Computed values

Q: What does LAK on r²SCAN geometries give for an In atom (neighbours O at 2.10, 2.13, 2.23 and 2.33 Å; nearest metal Ga at 2.91 Å; 1.97 Å from the defect) with the most spin in its sphere at an O vacancy (charge +1; the missing O was bonded to 2 In and 1 Ga; nearest metals Ga at 1.9 Å, In at 2.0 Å, In at 2.5 Å, Ga at 3.3 Å and In at 3.7 Å) in amorphous InGaZnO4 of low density (4.75 g/cm³) (remark: a learned potential made the glass; this form is never the stable one in HSE06)?
A: The net s spin on the atom (in its PAW sphere) is 0.082 electrons, the net p spin on the atom (in its PAW sphere) is 0.064 electrons and the net d spin on the atom (in its PAW sphere) is 0.009 electrons.